We ran PET-OMat-S (machine-learned potential) on Pd₂Ti₂GeSi (Pmc2₁) (remark: without LO-TO splitting) and found that its highest Γ-point phonon frequency is 382 cm^-1.
When Co₂TiHfGe₄ (P4mm) is calculated with PBEsol, the c33 is 206.7 GPa, the c44 is 96.63 GPa, the VRH Poisson's ratio is 0.254, the polycrystalline P-wave velocity is 5.335 km/s, the transverse acoustic velocity v_T in polycrystalline form is 3.065 km/s and the Debye temperature derived from elastic moduli is 413.9 K.